Si(100)(2×1)-H (one H atop each dimer atom) with 3.4 Cl per nm² substituted for H, 1.18 nm² slab cell | r²SCAN+rVV10 (remark: this method missed its lab check on level shifts) | highest occupied energy level of the slab with respect to vacuum: -5.89 eV | LUMO energy of the slab with respect to the vacuum level: -4.50 eV
α-quartz SiO2(0001) surface with 9.7 F atoms/nm², etch step (*O)2SiF2 + CF2(g) → (*O)SiF2-CF2-*O (CF2 inserting into the Si-O back bond), A_cell = 1.44 nm² | r²SCAN+rVV10 (remark: one edge is a state of the slab's back) | vacuum-referenced highest occupied eigenvalue of the slab prior to the step: -9.36 eV | pre-reaction lowest unoccupied energy level of the slab with respect to vacuum: -2.79 eV
β-Si3N4(0001) with 6.0 NH2 and 6.0 NH per nm², after adsorbing 1.3 HCl per nm², 1.50 nm² cell | HSE06//r²SCAN+rVV10 | highest occupied energy level of the slab with respect to vacuum: -6.57 eV | LUMO energy of the slab with respect to the vacuum level: -1.51 eV